Simulation summary

Within DFT (r2SCAN), the ZrFe4P2 (001) surface in P4_2/mnm, no. 136 (top layer ZrFe4P2, then ZrFe4P2) is found to have a mean in-plane tensile surface stress of 0.8 N/m. the MoSi (110) surface in P4/nmm, no. 129 (top layer MoSi, then MoSi) was studied in DFT (r2SCAN), where its mean in-plane tensile surface stress equals 3.2 N/m. Within DFT (r2SCAN), the c-ZrO2 (111) surface (top layer O, then Zr) is found to have a mean in-plane tensile surface stress of 5.4 N/m. Within r2SCAN+rVV10, the HgCd2SeS2 (110) surface in Cmc2_1, no. 36 (top layer HgCdSeS, then Cd2S2) is found to have a mean in-plane tensile surface stress of 0.3 N/m. the ErNiSi3 (010) surface in Cmmm, no. 65 (top layer 2 Si, then Ni) was studied in DFT (r2SCAN), where its mean in-plane tensile surface stress equals 3.4 N/m. A (011) slab of BaCuO2(O2) in P-1, no. 2 (top layer BaO, then O) was studied in DFT (r2SCAN), where its mean in-plane tensile surface stress equals 0.0 N/m. the La3InB (111) surface in Pm-3m, no. 221 (top layer a half-occupied layer of B, then La3In) was studied in DFT (r2SCAN), where its mean in-plane tensile surface stress equals 0.5 N/m. the Sb8Se9S3 (012) surface in P-1, no. 2 (top layer SeS, then 4 Sb) was studied in r2SCAN+rVV10, where its mean in-plane tensile surface stress equals 0.1 N/m. the Zr3Co (001) surface in Cmcm, no. 63 (top layer Zr, then ZrCo) was studied in DFT (r2SCAN), where its mean in-plane tensile surface stress equals -0.1 N/m. the Pd5S2 (20-1) surface in C2/c, no. 15 (top layer S, then Pd) was studied in DFT (r2SCAN), where its mean in-plane tensile surface stress equals 2.3 N/m. Within DFT (r2SCAN), the Heusler ScNi2Sn (111) surface in Fm-3m, no. 225 (top layer a half-occupied layer of Sc, then Ni) is found to have a mean in-plane tensile surface stress of 2.3 N/m. the tetragonal perovskite BaTiO3 (100) surface (top layer a half-occupied layer of TiO2, then BaO) was studied in DFT (r2SCAN), where its mean in-plane tensile surface stress equals 2.4 N/m. the NaCl-type MnN (210) surface (top layer a half-occupied layer of MnN, then MnN) was studied in DFT (r2SCAN), where its mean in-plane tensile surface stress equals 3.4 N/m. the rhombohedral SbI3 (10-14) surface in R-3, no. 148 (top layer I (out of SbI2), then a half-occupied layer of I, SbI (out of SbI2) and SbI2) was studied in r2SCAN+rVV10, where its mean in-plane tensile surface stress equals 0.0 N/m. Within DFT (r2SCAN), the Zr5TiZn4 (101) surface in P4/mmm, no. 123 (top layer ZrZn, then ZrZn and ZrTi) is found to have a mean in-plane tensile surface stress of 2.3 N/m. Within DFT (r2SCAN), the (001) surface of Zr2Sn in Pnma (ending in Zr over Sn) is found to have a mean in-plane tensile surface stress of 1.8 N/m. the K2NiF4-type Rb2CdCl4 (001) surface (top layer Cl, then Rb) was studied in r2SCAN+rVV10, where its mean in-plane tensile surface stress equals 0.1 N/m. the hexagonal Gd2O3 (0001) surface (top layer O, then Gd) was studied in DFT (r2SCAN), where its mean in-plane tensile surface stress equals 4.1 N/m. Within DFT (r2SCAN), the β-Nb2C (10-11) surface (top layer Nb, then Nb and C) is found to have a mean in-plane tensile surface stress of 1.4 N/m. the SrCaMgSbP (100) surface in Cmc2_1, no. 36 (top layer SrCaMgSbP, then SrCaMgSbP) was studied in r2SCAN+rVV10, where its mean in-plane tensile surface stress equals 0.6 N/m. The (110) surface of orthorhombic Fe3B in Pnma (ending in FeB over 2 Fe) was studied in DFT (r2SCAN), where its mean in-plane tensile surface stress equals 2.4 N/m. Within DFT (r2SCAN), the Sc2RuInC (110) surface in P4/mmm, no. 123 (top layer a half-occupied layer of Sc, then RuInC) is found to have a mean in-plane tensile surface stress of 2.6 N/m. the TmNiGa (101) surface in Pnma, no. 62 (top layer TmNi, then Tm) was studied in DFT (r2SCAN), where its mean in-plane tensile surface stress equals 0.6 N/m. The (010) surface of Ba3As14 in P21/c (ending in half a plane of BaAs2 over As, As, As, Ba, As, 2 As, 2 As, As, Ba, As, As, As and BaAs2) was studied in r2SCAN+rVV10, where its mean in-plane tensile surface stress equals 0.0 N/m. the monoclinic InVO4 (010) surface in C2/m, no. 12 (top layer 2 O (out of 6 O), then In, a half-occupied layer of V, 4 O (out of 6 O) and In2V2O4) was studied in DFT (r2SCAN), where its mean in-plane tensile surface stress equals 1.3 N/m. The (0001) surface of Pr5Sn3 in P63/mcm (ending in half a plane of Pr over Pr3Sn3) was studied in DFT (r2SCAN), where its mean in-plane tensile surface stress equals -0.4 N/m. Within DFT (r2SCAN), the Ba5Sr4 (100) surface in I4/mmm, no. 139 (top layer 2 Ba, then Sr) is found to have a mean in-plane tensile surface stress of 0.5 N/m. Within DFT (r2SCAN), the Sc4SiS2 (100) surface in Cmcm, no. 63 (top layer Sc4SiS2, then Sc4SiS2) is found to have a mean in-plane tensile surface stress of 0.1 N/m. the TbRu2Ge2 (101) surface in I4/mmm, no. 139 (top layer Ge, then Ru) was studied in DFT (r2SCAN), where its mean in-plane tensile surface stress equals 1.8 N/m. Within DFT (r2SCAN), the ThAu2Si2 (103) surface in I4/mmm, no. 139 (top layer Au, then Si) is found to have a mean in-plane tensile surface stress of 2.0 N/m. Within DFT (r2SCAN), the (101) surface of MgB4 in Pnma (ending in 2 B over B) is found to have a mean in-plane tensile surface stress of 1.5 N/m. Within DFT (r2SCAN), the CaAu2 (011) surface in Imma, no. 74 (top layer Au, then CaAu) is found to have a mean in-plane tensile surface stress of 0.4 N/m.